compound  theory  dTS(ad–Zn), shortest, lowest-barrier hop [Å]  adatom height at the transition state of the easiest hop, relative to the clean surface's outermost atom [Å]  q_Bader(TS), lowest-barrier hop [e]  absolute Hirshfeld spin moment of the adatom at the saddle point of the easiest hop [μB]
a single Bi adatom on Zn(0001)  r2SCAN+rVV10  2.70  2.21  -0.15  0.00